Calculated properties

formula, symmetry, case, method, remark, log10 of the sulfur solubility (atoms per host atom) at 100 °C, log10 of the sulfur solubility (atoms per host atom) at 400 °C, log10 of the sulfur solubility (atoms per host atom) at 800 °C
hexagonal tantalum nitride (TaN), #187, "S in an interstitial position (S_i), S_N plus the kicked-out N atom, p_S2 = 1 bar, competing compounds not considered", RPBE on rescaled r2SCAN geometries, "not checked against measurements; the small cell strains the interstitial, raising its energy", -86.8, -50.4, -33.4